Compound & Space group & Functional & Frequency of the lowest Γ-point optical mode (negative values denote imaginary frequencies) [1/cm] \\
\hline
orthorhombic PdSn$_2$ & Pnnm & DFT (LDA) & 41.47 \\